First-principles data

W2SiGe [P2/m] was studied in OFR2, where its atomic volume equals 14.9 Å3/atom.